DFT results

[MACE-MPA-0 (machine-learned potential)] Pd2Co in Cmcm, No. 63: bulk modulus = 170 GPa